When Si2ClF5 (I4mm) is calculated with DFT-LDA (remark: doubtful: it relaxed to a cell whose proportions differ from the given one's by over 8%), the formation energy from the elements is -2.5 eV/atom.
We ran vdW-DF2 on MAX-phase Ti2GeC and found that its average DOS within approximately ±0.2 eV of the Fermi level is 0.485 states/eV per atom.